La-Ag-Al compound La2AgAl7 (P4mm), neutral Ag vacancy, 40-site supercell, all Δμ = 0 relative to the elemental phases
functional: PBEsol
formation energy: 1.15 eV

Al5InN3As3 (Cm)
functional: r2SCAN+SOC
remark: doubtful: it includes the strain energy of another functional's geometry
E_form: -0.59 eV per atom

As3Se4 (R-3m), two-dimensional (2D) nanosheet, 2L
functional: rev-vdW-DF2
remark: doubtful
N(E) within ~0.2 eV of EF: 0.382 states/eV per atom

CuAsTe3 (Cmc2_1), (010)-oriented surface, 9.3 Å thick layer
functional: r2SCAN
remark: doubtful
workfunction: 4.47 eV

Al4Cu4Pt2IrCoZr4 (I-42m)
functional: HSE06
N(E) within ~0.4 eV of EF: 0.426 states/eV per atom

lead cadmium selenide PbCdSe2 (R3m), neutral Pb vacancy, 28-site supercell, all Δμ = 0 relative to the elemental phases
functional: r2SCAN+rVV10
remark: doubtful
formation energy: 2.77 eV

WMoSe2Te2 (P-3m1), V substituting for W, 1 in 6
functional: HSE06
remark: doubtful
total magnetization of the cell: 0.500 μB
largest single-site spin moment (m_max): 0.973 μB

ordered Mg0.5Zn0.5S (P3m1), (11-20)-oriented surface, 3.9 Å thick layer
functional: mBEEF
remark: doubtful: it includes the strain energy of another functional's geometry
γ_surf: 0.42 J/m²

Cr2Ti3C2N3 (R-3m), neutral C vacancy, 40-site supercell, all Δμ = 0 relative to the elemental phases
functional: PET-OMat-S (machine-learned potential)
formation energy: 0.29 eV

sodium ruthenium lead oxide NaRuPb2O6 (P2_1/c), (001)-oriented surface, 4.0 Å thick layer
functional: r2SCAN
mean NN distance: 1.977 Å
z_max − z_min of the slab's atomic positions: 3.482 Å
separation of the closest pair of atoms: 1.766 Å

yttrium zinc nickel germanide YZnNiGe2 (I-4m2)
functional: PBEsol
N(E) within ~0.4 eV of EF: 0.248 states/eV per atom

titanium antimonide TiSb4 (Cmmm)
functional: optB88-vdW
N(E) within ~0.4 eV of EF: 0.740 states/eV per atom

Tl4ZrSe4 (C2/m), sheet, 2 layers
functional: vdW-DF
VBM depth below vacuum: 4.41 eV

vanadium nitride V4N3 (I4/mmm), Fe at the vanadium position (5-fold site), 1/20 substitution
functional: LDA
N(E) within ~0.4 eV of EF: 0.678 states/eV per atom
degree of spin polarisation around EF: -0.31 %
total magnetization of the cell: 3.14 μB
largest single-site spin moment (m_max): 2.481 μB

platinum boride Pt2B (Pnnm)
functional: PBEsol
average volume per atom: 12.9 Å^3/atom

LaAgO (P4/nmm), (100) surface, 6.0 Å film
functional: MACE-MPA-0 (machine-learned potential)
γ_surf: 0.69 J/m²